DFT results

formula & space group & case & functional & remark & formation enthalpy [eV per atom] \\
\hline
TaSiC₂ & R3m & - & rev-vdW-DF2 & doubtful: it includes the strain energy of another functional's geometry & 0.06 \\
VReSe₃S & - & 2D slab & PET-OMat-S (machine-learned potential) & - & -0.61 \\